* InSi8P(0001) surface [R3m]: DFT (r2SCAN) (remark: may be polar) E_surf 1.22 J/m2
* TaCuSi(114) surface [I4/mmm]: DFT (r2SCAN) electron work function 4.78 eV
* Ti2TlC MAX phase(10-12) surface: DFT (r2SCAN) electron work function 3.35 eV
* BaRuGe3 [I4mm]: DFT (r2SCAN) incompressibility 80 GPa
* tripod kagome Nd3Mg2Sb3O14: DFT (r2SCAN) (remark: 4f moments left out) magnetic moment 0.00 μB/atom
* AgAl4Sb3Te2 [I-4m2]: DD-r2SCANH with spin-orbit coupling energy by which the lowest direct gap exceeds the band gap with the DD-r2SCANH functional 0.00 eV
* Y2GaRuO6 [P2_1/c]: hybrid DFT (HSE06) computed bandgap 2.04 eV
* Ho2NiGe6 [Amm2]: DFT (r2SCAN) (remark: 4f moments left out) magnetic moment 0.00 μB/atom
* Mg4V2O9 [P-3c1]: r2SCAN, Reuss's bound at 300 K bulk modulus (Reuss bound) at 300 K calculated with r²SCAN 159.3 GPa
* Mn8FeGe7N16 [I-4]: DFT (r2SCAN) D_calc 5.47 g/cc, E_hull (compound itself excluded from the hull) 28 meV per atom, cohesive energy per atom 4.57 eV per atom, density of states at the Fermi energy 0.09 per eV per atom
* Hf2Pt2InSb [P-4m2], gap: HSE06, wavelength: 365, period: 100, width: 30, height: 150: PBEsol with the gap of HSE06, with independent particles n (film, λ = 365 nm) 3.72, thin-film extinction coefficient (k) at λ = 365 nm 3.04
* CaBi2Te4 [R-3m]: HSE06, on the structure from r2SCAN+rVV10, of the electrons alone, at long wavelengths refractive index from the HSE06 hybrid functional 3.680, HSE06-calculated refractive-index anisotropy Δn 0.664
* PtGa2V2Te7 [P3m1], temperature: 300: Boltzmann equation in r2SCAN+D4 (remark: without scattering by spins) mean κ_lat at T = 300 K obtained by solving the phonon Boltzmann equation with r2SCAN force constants 10.51 W/m-K, smallest principal value of the lattice thermal conductivity tensor at 300 K from the Boltzmann transport equation with r²SCAN 0.87 W/m-K, κL,max/κL,min (r2SCAN+vdW, 300 K) 17.7
* KLaCd2Te2S2 [P-3m1]: r2SCAN+rVV10 cell volume per atom 32.0 Å³ per atom
* BaRu4O8 [I4/m], double counting: following, bands: r2scan, kelvin: 600: r2SCAN+DMFT at 600 K relative resistivity variation (assumed scattering rate 1/τ → 0.1/τ) 59 %
* Ru2ZnIn4Sn [P4_2/m], temperature: 600, bands: hse06, carriers: holes, doping: 19: perturbation theory (r2SCAN) high-frequency dielectric constant ε∞ used in the AMSET calculation 22.4